First-principles data

- amorphous In-Ga-Zn oxide (In:Ga:Zn = 5:1:6), In atom (with a share of the trapped electrons; neighbours O at 2.04, 2.10 and 2.25 Å; nearest metal Zn at 2.83 Å; 1.65 Å from the defect) at an O vacancy (charge 0; the missing O was bonded to 2 In and 2 Zn; nearest metals In at 1.6 Å, Zn at 1.8 Å, Zn at 2.1 Å, In at 2.3 Å and Ga at 3.7 Å): r2SCAN ΔSCF (remark: not checked against measurements; a learned potential made the glass) XPS chemical shift ΔEb of the In 3d level relative to its mean in the defect-free film -0.42 eV
- RhCl₃ + N₂O → RhOCl₃ + N₂ (O transfer, gas phase): PBE0-D3(BJ)//ωB97X-D3(BJ) (remark: the same calculation in ωB97M-V missed its lab check on transition metals' reaction enthalpies; a ground state's spin is unsure) enthalpy change of the reaction at 298 K -83.0 kJ mol⁻¹